Simulation summary

Task: estimate the RPBE//rev-vdW-DF2 result for Co(CO)3 adsorbed on Co(0001) (remark: the same calculation in rev-vdW-DF2 missed its lab check; a ligand is bound by another atom than usual).
Answer: formation energy (against Co(s), CH4(g), H2O(g) and H2(g)) 5.65 eV

Task: estimate the GGA-PBEsol result for Si_Pd–V_Pd defect complex in Pd₂Si (palladium silicide) (P6̄2m) (remark: the same calculation in r2SCAN missed its lab check on diffusion in compounds; its lowest form is 2 × Pd vacancy plus Si interstitial; may not be converged with the cell's size; may depend on the cell's size; the crystal distorts easily, so it may depend on the cell).
Answer: effective formation energy (stoichiometric crystal at 300 °C) 2.85 eV

Task: estimate the B2GP-PLYP-D3(BJ)//ωB97X-D3(BJ) result for electron-impact ion-pair formation from gas-phase COS giving CO⁺ and S⁻ (remark: not checked against measurements).
Answer: thermochemical threshold energy at 0 K 15.24 eV

Task: estimate the dielectric-dependent range-separated hybrid r²SCAN result for Re_Hf defect in a free-standing 1T-HfSe₂ monolayer (remark: such values missed their lab check).
Answer: transition level above valence band (0/-1) 1.50 eV, transition level below conduction band (0/-1) 0.55 eV, transition level relative to the vacuum level (0/-1) -4.99 eV, transition level above valence band (-1/-2) 1.89 eV, transition level below conduction band (-1/-2) 0.17 eV and transition level relative to the vacuum level (-1/-2) -4.60 eV